Computed values

Q: What does ωB97X-D3(BJ) give for the ligand-exchange reaction SiH(CH3)3(g) + SiH3N(CH3)2(g) → SiH(CH3)2(N(CH3)2)(g) + SiH3CH3(g)?
A: The ΔS_rxn at 298 K and 1 bar is -1.3 J/(mol K) and the zero-point energy correction to the reaction enthalpy is -0.8 kJ/mol.